DFT-PBE gives a freestanding sheet of ordered In$_{0.5}$Ga$_{0.5}$Se (biaxially strained in plane by +2.4%) (remark: doubtful) a CBM depth below vacuum of 4.83 eV. HSE06@PBE predicts that a freestanding sheet of HfZr$_2$S$_6$ has a CBM depth below vacuum of 4.82 eV.